Simulation summary

According to RPBE//r2SCAN+rVV10, the reaction NH3(g) + CH3* → NH2* + CH4(g) (exchange with a surface group; the molecule's H atom bonds to the surface group's C atom, and the rest of the molecule stays on the surface) at a surface Ga atom on otherwise hydrogen-passivated GaN(0001) with an in-plane strain of −1.5% (H coverage of 3/4 monolayer, adjacent Ga-H group, surface supercell of 1.02 nm²) (remark: not checked against measurements; includes a rearrangement after desorption) has a desorption energy of the gaseous product of -0.66 eV.
At the rev-vdW-DF2//r2SCAN+rVV10 level, the etch step (*O)3SiF + HF(g) + H2O(g) → (*O)2SiF2 + *OH + H2O(g) (HF breaking the Si-O back bond, with H2O as the proton's relay; biaxially strained by -4%) on single-silanol-terminated (101) surface of α-cristobalite SiO2 with a hydroxyl density of 4.9 nm⁻² (simulation cell of 1.50 nm²) (remark: not checked against measurements; a better way to the gas may need less) shows a desorption energy of the gaseous product of 0.32 eV.
According to rev-vdW-DF2//r2SCAN+rVV10, the etch step (*N)SiF3 + CHF3(g) → *N(CHF2) + SiF4(g) (CHF3 breaking the last Si-N back bond; once the site has reacted with 2 HF) on β-Si3N4(0001) with 6.0 NH2 and 6.0 NH per nm² (1.50 nm² cell) (remark: not checked against measurements; a better way to the gas may need less) has a desorption energy of the gaseous product of 0.29 eV.
At the r2SCAN+rVV10 level, the etch step *OH + *OH → *O + H2O(g) (H2O forming from OH and a neighbouring OH; once the site has reacted with 2 HCl) on bare amorphous Al2O3 (at a site with one O that starts bonded to H at 0.97, Al at 1.85, Al at 1.88 and Al at 2.40 Å, whose 0.97 Å bond breaks, 1.11 nm² cell) (remark: not checked against measurements; includes a rearrangement after desorption; one patch of a glass that a learned potential made) shows a desorption energy of the gaseous product of 0.86 eV.